[HSE06] O_i near the SiO2/4H-SiC interface, polar (0001) and (000-1) faces, 0.6 Å into a-SiO2 from interface 2 (C-face 4H-SiC(000-1)/SiO2), coordinated by 2 Si in charge state 0, by 2 Si in charge state -2 (remark: one site in one model; shallow levels aren't counted; includes a wider rearrangement of the stack; its rebonding leaves an atom further out short of a bond; the defect moves or rebonds away from this site): stable charge state q at EF = EV (4H-SiC) = 0.00 e, q(EF = EC), 4H-SiC = -2 e
[r²SCAN] interstitial C near the interface of Al2O3 on 4H-SiC(0001), 4.0 Å into the amorphous Al2O3 from interface 2, the C face, (000-1), of 4H-SiC against Al2O3, bonded to 1 Al + 2 O at charge +2, bonded to 5 Al at charge -4 (remark: one site in one model; shallow levels aren't counted; includes a wider rearrangement of the stack; the defect moves or rebonds away from this site; its depth differs with its charge): stable charge state q at EF = EV (4H-SiC) = 2 e, q(EF = EC), 4H-SiC = -4 e